Simulation summary

Q: What does r2SCAN+rVV10 give for the RhSi(110) [P2_13]/CdS(11-20) [P6_3mc] interface (remark: this method failed a lab check: work of separation)?
A: The work of separation per unit area is 0.988 J m⁻².

Task: estimate the r2SCAN+rVV10 result for the SiO2(101) [P4_12_12]/TlInTe2(100) [I4/mcm] interface.
Answer: work of separation per unit area 1.34 J m⁻², closest atomic contact across the interface 2.34 Å and dipole-induced potential shift at the interface 2.11 eV

Task: estimate the r2SCAN+rVV10 result for the In(101) [I4/mmm]/Ru7B3(10-10) [P6_3mc] interface, fit 2.
Answer: work of separation per unit area 2.98 J m⁻², closest atomic contact across the interface 2.43 Å and ΔΦ (film relative to the substrate) -0.825 eV

Q: What does r2SCAN+rVV10 give for the TiC(100) [Fm-3m]/HfRu(100) [Pm-3m] interface?
A: The work of separation per unit area is 3.26 J m⁻², the closest atomic contact across the interface is 2.33 Å and the ΔΦ (film relative to the substrate) is 0.152 eV.

Q: What does r2SCAN+rVV10 give for the FePt(001) [P4/mmm]/ZnTe(100) [F-43m] interface (remark: this method failed a lab check: work of separation)?
A: The work of separation per unit area is 2.06 J m⁻².

Q: What does r2SCAN+rVV10 give for the WO3(001) [P4/nmm]/Ca2ZnN2(001) [I4/mmm] interface?
A: The work of separation per unit area is 0.914 J m⁻², the closest atomic contact across the interface is 2.29 Å and the dipole-induced potential shift at the interface is 4.22 eV.

Task: estimate the r2SCAN+rVV10 result for the Ag(111) [Fm-3m]/ZnWO4(010) [P2/c] interface (remark: this method failed a lab check: work of separation).
Answer: work of separation per unit area 0.660 J m⁻²

Task: estimate the r2SCAN+rVV10 result for Nb(110) in contact with Ti-terminated Ti2SnC(0001).
Answer: interface separation energy 4.39 J m⁻², adhesion work (no more than twice the surface energy of the metal) 4.39 J m⁻², contact angle θ 39.6 ° and equilibrium interface separation deq 2.46 Å

Task: estimate the r2SCAN+rVV10 result for the ScPtSb(110) [F-43m]/AgInO2(01-12) [R-3m] interface, fit 2.
Answer: work of separation per unit area 1.40 J m⁻², closest atomic contact across the interface 1.97 Å and dipole-induced potential shift at the interface -0.504 eV

Q: What does r2SCAN+rVV10 give for the Mg(0001) [P6_3/mmc]/YRh2(111) [Fd-3m] interface?
A: The work of separation per unit area is 2.26 J m⁻², the closest atomic contact across the interface is 2.68 Å and the ΔΦ (film relative to the substrate) is 0.442 eV.

Task: estimate the r2SCAN+rVV10 result for P63/mmc Mg(10-10) on P63/mmc Zr(10-10), fit 2.
Answer: work of separation per unit area 2.15 J m⁻², closest atomic contact across the interface 2.90 Å and ΔΦ (film relative to the substrate) -0.269 eV

Q: What does r2SCAN+rVV10 give for P-6m2 NbN(10-12) on P-43m Cu3TaTe4(100) (remark: this method failed a lab check: work of separation)?
A: The work of separation per unit area is 1.97 J m⁻².

Task: estimate the r2SCAN+rVV10 result for Pm-3m NiAl(110) on Pnma Ni3B(010).
Answer: work of separation per unit area 4.16 J m⁻², closest atomic contact across the interface 2.24 Å and ΔΦ (film relative to the substrate) -0.0605 eV

Task: estimate the r2SCAN+rVV10 result for the ZrN(100) [Fm-3m]/AlO2H(100) [Pnma] interface (remark: this method failed a lab check: work of separation).
Answer: work of separation per unit area 0.627 J m⁻²

Q: What does r2SCAN+rVV10 give for the GeO2(110) [P4_2/mnm]/ZnSe(110) [F-43m] interface?
A: The work of separation per unit area is 0.283 J m⁻², the closest atomic contact across the interface is 2.19 Å and the dipole-induced potential shift at the interface is -0.266 eV.

Task: estimate the r2SCAN+rVV10 result for Fm-3m ZrN(100) on P63/mmc Lu(10-11).
Answer: work of separation per unit area 2.78 J m⁻², closest atomic contact across the interface 2.26 Å and ΔΦ (film relative to the substrate) -1.19 eV

Task: estimate the r2SCAN+rVV10 result for Pm-3m RbGeI3(100) on Fd-3m Ge(100), fit 2.
Answer: work of separation per unit area 0.643 J m⁻², closest atomic contact across the interface 2.50 Å and dipole-induced potential shift at the interface 1.04 eV

Task: estimate the r2SCAN+rVV10 result for the PtCoO2(01-12) [R-3m]/BaMoO3(100) [Pm-3m] interface, fit 4.
Answer: work of separation per unit area 1.66 J m⁻², closest atomic contact across the interface 2.04 Å and ΔΦ (film relative to the substrate) 1.93 eV

Q: What does r2SCAN+rVV10 give for the OsP2(101) [Pnnm]/ZnGeAs2(100) [I-42d] interface?
A: The work of separation per unit area is 1.59 J m⁻², the closest atomic contact across the interface is 2.34 Å and the dipole-induced potential shift at the interface is 0.962 eV.

Q: What does r2SCAN+rVV10 give for Au(001) in contact with V2C(110)?
A: The interface separation energy is 3.29 J m⁻², the adhesion work (no more than twice the surface energy of the metal) is 2.79 J m⁻², the contact angle θ is 0 ° and the equilibrium interface separation deq is 1.75 Å.

Q: What does r2SCAN+rVV10 give for the Nb3S4(10-10) [P6_3/m]/Zn(0001) [P6_3/mmc] interface?
A: The work of separation per unit area is 1.33 J m⁻², the closest atomic contact across the interface is 2.39 Å and the ΔΦ (film relative to the substrate) is -0.639 eV.

Q: What does r2SCAN+rVV10 give for the Ti2AlC(0001) [P6_3/mmc]/Cr2AlC(0001) [P6_3/mmc] interface, fit 2?
A: The work of separation per unit area is 4.98 J m⁻², the closest atomic contact across the interface is 2.44 Å and the ΔΦ (film relative to the substrate) is -0.00138 eV.

Task: estimate the r2SCAN+rVV10 result for the Au(111) [Fm-3m]/TaNi2(110) [I4/mmm] interface.
Answer: work of separation per unit area 3.41 J m⁻², closest atomic contact across the interface 2.55 Å and ΔΦ (film relative to the substrate) 0.337 eV

Task: estimate the r2SCAN+rVV10 result for the Be(0001) [P6_3/mmc]/YSi2(103) [I4_1/amd] interface.
Answer: work of separation per unit area 1.70 J m⁻², closest atomic contact across the interface 2.12 Å and ΔΦ (film relative to the substrate) 1.10 eV

Q: What does r2SCAN+rVV10 give for Fd-3m LiZn(111) on P63/mmc Co(0001)?
A: The work of separation per unit area is 2.40 J m⁻², the closest atomic contact across the interface is 2.45 Å and the ΔΦ (film relative to the substrate) is -2.11 eV.

Q: What does r2SCAN+rVV10 give for the WC(11-20) [P-6m2]/LiPb(11-20) [R-3m] interface?
A: The work of separation per unit area is 2.37 J m⁻², the closest atomic contact across the interface is 2.07 Å and the ΔΦ (film relative to the substrate) is 0.956 eV.

Q: What does r2SCAN+rVV10 give for the RbAgO(101) [I4/mmm]/BeSe(110) [F-43m] interface, fit 2?
A: The work of separation per unit area is 0.577 J m⁻², the closest atomic contact across the interface is 1.48 Å and the dipole-induced potential shift at the interface is -1.92 eV.

Task: estimate the r2SCAN+rVV10 result for Ni(111) in contact with baddeleyite-type HfO2(−111) (remark: this method failed a lab check: a work of adhesion's change between two substrates).
Answer: interface separation energy 1.48 J m⁻², adhesion work (no more than twice the surface energy of the metal) 1.48 J m⁻² and contact angle θ 114 °

Q: What does r2SCAN+rVV10 give for the Nb(110) [Im-3m]/ZnWO4(010) [P2/c] interface (remark: this method failed a lab check: work of separation)?
A: The work of separation per unit area is 2.09 J m⁻².

Task: estimate the r2SCAN+rVV10 result for the VP(10-10) [P6_3/mmc]/CdTe(110) [F-43m] interface (remark: this method failed a lab check: work of separation).
Answer: work of separation per unit area 0.693 J m⁻²

Task: estimate the r2SCAN+rVV10 result for the Mo2N(001) [I4_1/amd]/MgTa2O6(100) [P4_2/mnm] interface (remark: this method failed a lab check: work of separation).
Answer: work of separation per unit area 1.37 J m⁻²

Task: estimate the r2SCAN+rVV10 result for the Sm(0001) [P6_3/mmc]/NdTe(100) [Fm-3m] interface.
Answer: work of separation per unit area 1.54 J m⁻², closest atomic contact across the interface 3.23 Å and ΔΦ (film relative to the substrate) 0.375 eV